{"compound": "a-In–Ga–Zn–O with cation ratio In:Ga:Zn = 2:1:1", "system": "H atom (neighbours Zn at 1.80 Å (which has 4 O), Zn at 1.90 Å (4 O), In at 2.02 Å (5 O); nearest O at 2.21 and 2.33 Å) with the most spin in its sphere at interstitial H (charge 0; as H on metal; nearest metals Zn at 1.8 Å, Zn at 1.9 Å, In at 2.0 Å, Zn at 2.4 Å and Ga at 3.2 Å)", "method": "LAK on r2SCAN geometries", "remark": "a learned potential made the glass; this form is never the stable one in HSE06", "isotropic hyperfine coupling a_iso(¹H) [MHz]": 741, "A_min(¹H) (hyperfine principal value of smallest magnitude) [MHz]": 738, "¹H hyperfine coupling tensor principal component (intermediate in magnitude) [MHz]": 739, "¹H hyperfine coupling tensor principal component (largest in magnitude) [MHz]": 745}
{"compound": "low-density a-InGaZnO4 model with ρ = 4.75 g·cm⁻³", "system": "H atom (neighbours In at 2.18 Å (which has 5 O); nearest O at 2.67 and 2.68 Å; H at 0.884 Å) at an O vacancy holding two H (charge +1; as H2; the missing O was bonded to 2 In, 1 Ga and 1 Zn; nearest metals Zn at 2.2 Å, Ga at 2.3 Å, In at 2.6 Å, In at 2.6 Å and Ga at 3.2 Å)", "method": "r²SCAN", "remark": "not checked against measurements; a learned potential made the glass; this form is never the stable one in HSE06", "isotropic hyperfine coupling a_iso(¹H) [MHz]": 261, "A_min(¹H) (hyperfine principal value of smallest magnitude) [MHz]": 255, "¹H hyperfine coupling tensor principal component (intermediate in magnitude) [MHz]": 258, "¹H hyperfine coupling tensor principal component (largest in magnitude) [MHz]": 271}